When the reaction O-H* + Ir(EtCp)(cod) → O-Ir(cod)* + EtCpH (first ligand exchange; cod = 1,5-cyclooctadiene) on α-cristobalite SiO2(101) with 4.9 single silanols per nm² (1.63 nm² cell) is calculated with RPBE//r2SCAN+rVV10 (remark: r2SCAN+rVV10 missed its lab check on barriers; the saddle may be that of another motion), the activation barrier, largest rise from a minimum to a saddle is 1.66 eV, the saddle-point energy relative to the separated reactants is 2.04 eV and the reverse activation energy, taken as the largest rise from a minimum to a saddle point is 0.56 eV.